Computed values

HSE run on nitrogen vacancy with an added oxygen atom near the interface of SiO2 deposited on GaN(1-100), GaN side of interface 1, d = 0.5 Å (remark: one site in one model) finished: total spin moment in charge state -1 = 0.00 μ_B, O–Si bond length, the shortest bond of the O atom, in charge state -1 = 1.668 Å, IAO-based partial atomic charge on O at total charge -1 = -0.81 e
HSE run on an O vacancy with added H near the interface of amorphous SiO2 on amorphous InGaZnO4, 5.6 Å into the amorphous SiO2 from interface 2 (remark: one site in one model; the passivant doesn't stay bonded at the defect) finished: total spin moment in charge state +3 = 0.00 μ_B, H–O bond length, the shortest bond of the H atom, in charge state +3 = 0.995 Å, IAO-based partial atomic charge on H at total charge +3 = 0.42 e
HSE06+D3(BJ) run on O vacancy near the a-Al2O3/monolayer-WSe2 interface, a-Al2O3 side, 4.1 Å from interface 1, site with 4 Al nearest neighbors (remark: one site in one model) finished: total spin moment in charge state +2 = 0.00 μ_B, closest Al–Al distance across the vacancy at charge +2 = 3.09 Å
HSE run on Si-on-C substitution near the interface of a nitrided SiO2 layer on 4H-SiC(11-20), 5.3 Å inside the 4H-SiC as measured from interface 2, site with 4 bonds to Si (remark: one site in one model) finished: total spin moment in charge state 0 = 0.00 μ_B, Si–Si bond length, the shortest bond of the Si atom, in charge state 0 = 2.151 Å, IAO-based partial atomic charge on Si at total charge 0 = -0.26 e
HSE run on N_O near the interface of the SiO2-capped polar faces of Al0.25Ga0.75N, 2.2 Å on the a-SiO2 side of interface 1, Al0.25Ga0.75N(0001) metal face, site bonded to 2 Si atoms (remark: one site in one model) finished: total spin moment in charge state +1 = 0.00 μ_B, N–O bond length, the shortest bond of the N atom, in charge state +1 = 1.409 Å, IAO-based partial atomic charge on N at total charge +1 = -0.66 e
HSE06-D3(BJ) on r2SCAN+rVV10 geometries run on one He atom on free-standing graphene with a trivacancy, at the vdW adsorption minimum finished: net spin moment = 1 μ_B
r2SCAN+rVV10 run on single N atom with free-standing divacancy-containing graphene, as landed (remark: bonds of the sheet break open; the spin state depends on the k-mesh) finished: net spin moment = 1 μ_B
RPBE-D3(0) on r2SCAN+rVV10 geometries run on one Br atom on free-standing monolayer h-BN with a vacancy cluster of one N and its three nearest neighbours, permeation TS (remark: bonds of the sheet break open; the top is no saddle, but the path's highest minimum) finished: net spin moment = 1 μ_B, magnitude of the largest atomic moment opposing the main one, in its PAW sphere = 0.45 μ_B, largest local magnetic moment (magnitude, within the PAW sphere) = 0.46 μ_B
HSE run on a-La2O3/a-HfO2 interface with a nearby oxygen vacancy, a-La2O3 side, 4.9 Å from interface 1, site with 4 La nearest neighbors (remark: one site in one model; the defect moves or rebonds away from this site) finished: total spin moment in charge state +2 = 0.00 μ_B, closest La–La distance across the vacancy at charge +2 = 3.79 Å
HSE run on interstitial O defect in the near-interface region of an amorphous Al2O3/bixbyite In2O3(001) stack, interface 2, 2.7 Å into a-Al2O3, bonds to 1 Al + 1 In + 1 O (q = +2) and to 2 Al + 2 In (q = -2) (remark: one site in one model; its depth differs with its charge) finished: total spin moment in charge state +2 = 0.00 μ_B, O–O bond length, the shortest bond of the O atom, in charge state +2 = 1.451 Å, IAO-based partial atomic charge on O at total charge +2 = -0.43 e
HSE run on near-interface In_Hf in an a-HfO2/a-In3GaZn2O8 stack, a-HfO2 side, 1.2 Å from interface 2, site with 6 O nearest neighbors (remark: one site in one model) finished: total spin moment in charge state 0 = 1 μ_B, In–O bond length, the shortest bond of the In atom, in charge state 0 = 2.073 Å, IAO-based partial atomic charge on In at total charge 0 = 1.14 e, maximum on-site spin moment from Hirshfeld partitioning, on O, charge state 0 = 0.65 μ_B
HSE run on an O vacancy near the interface of HfO2 on Ge(001), 1.2 Å into the amorphous HfO2 from interface 1, the upper (001) face of Ge against HfO2, at a site bonded to 1 Ge + 1 Hf (remark: one site in one model) finished: total spin moment in charge state +1 = 1 μ_B, shortest interatomic distance across the vacant site, Ge-Hf, for charge state q = +1 = 3.45 Å, maximum on-site spin moment from Hirshfeld partitioning, on Ge, charge state +1 = 0.24 μ_B
HSE run on O_i near the o-Hf0.5Zr0.5O2(100)/a-Al2O3 interface, 4.7 Å into the orthorhombic Hf0.5Zr0.5O2 from interface 2, bonded to 1 Hf + 2 Zr at charge 0, bonded to 2 Hf + 2 Zr at charge -2 (remark: one site in one model; the defect moves or rebonds away from this site) finished: total spin moment in charge state 0 = 0.00 μ_B, O–Zr bond length, the shortest bond of the O atom, in charge state 0 = 2.027 Å, IAO-based partial atomic charge on O at total charge 0 = -0.79 e
HSE run on O vacancy decorated with 2 H near the interface of Al2O3 on an As-terminated GaAs(001) substrate, 1.8 Å deep in a-Al2O3 from interface 1 (top As-terminated (001) surface of GaAs) (remark: one site in one model; the passivant doesn't stay bonded at the defect; its depth differs with its charge) finished: total spin moment in charge state +1 = 1 μ_B, maximum on-site spin moment from Hirshfeld partitioning, on Al, charge state +1 = 0.22 μ_B
HSE run on N vacancy near the Si3N4-on-Si(001) interface after H addition to the defect, 0.3 Å deep in a-Si3N4, measured from interface 1 (remark: one site in one model; the defect moves or rebonds away from this site; its depth differs with its charge) finished: total spin moment in charge state 0 = 0.00 μ_B, H–Si bond length, the shortest bond of the H atom, in charge state 0 = 1.500 Å, IAO-based partial atomic charge on H at total charge 0 = -0.18 e
HSE run on interstitial O near the interface of amorphous HfO2 on amorphous InGa3Zn2O8, 3.4 Å into the amorphous HfO2 from interface 2, bonded to 2 Hf + 1 O at charge +2, bonded to 3 Hf at charge -2 (remark: one site in one model) finished: total spin moment in charge state 0 = 0.00 μ_B, O–O bond length, the shortest bond of the O atom, in charge state 0 = 1.458 Å, IAO-based partial atomic charge on O at total charge 0 = -0.42 e
HSE run on a Ga vacancy near the interface of HfO2 on GaN(0001), 3.5 Å into the GaN from interface 1, the Ga face, (0001), of GaN against HfO2, at a site bonded to 4 N (remark: one site in one model; the defect moves or rebonds away from this site) finished: total spin moment in charge state +3 = 0.00 μ_B, closest N–N distance across the vacancy at charge +3 = 1.31 Å
HSE run on O_i near the o-HfO2(100)/a-SiO2 interface, depth of 1.2 Å in amorphous SiO2 from interface 1, 2 O neighbor(s) in charge state +2, 1 Hf and 1 Si neighbor(s) in charge state -2 (remark: one site in one model; the defect moves or rebonds away from this site; its depth differs with its charge) finished: total spin moment in charge state +2 = 0.00 μ_B, O–O bond length, the shortest bond of the O atom, in charge state +2 = 1.398 Å, IAO-based partial atomic charge on O at total charge +2 = 0.01 e
HSE06+D3(BJ) run on S on O's site near the interface of amorphous HfO2 on monolayer WS2, 6.0 Å into the amorphous HfO2 from interface 1, at a site bonded to 3 Hf (remark: one site in one model) finished: total spin moment in charge state +2 = 0.00 μ_B, S–O bond length, the shortest bond of the S atom, in charge state +2 = 1.716 Å, IAO-based partial atomic charge on S at total charge +2 = 0.05 e
HSE run on interstitial H near the interface of SiO2 on relaxed Si0.25Ge0.75(001), distance from interface 1 8.7 Å into Si0.25Ge0.75, charge +1 structure bonded to 1 Ge + 1 Si, charge -1 structure bonded to 1 Si (remark: one site in one model; its depth differs with its charge) finished: total spin moment in charge state -1 = 0.00 μ_B, H–Si bond length, the shortest bond of the H atom, in charge state -1 = 1.589 Å, IAO-based partial atomic charge on H at total charge -1 = -0.21 e
HSE run on oxygen vacancy with N added, close to the interface between SiO2 and Si(001) (model 3), 5.6 Å deep in a-SiO2, measured from interface 1 (remark: one site in one model) finished: total spin moment in charge state -1 = 0.00 μ_B, N–Si bond length, the shortest bond of the N atom, in charge state -1 = 1.613 Å, IAO-based partial atomic charge on N at total charge -1 = -1.24 e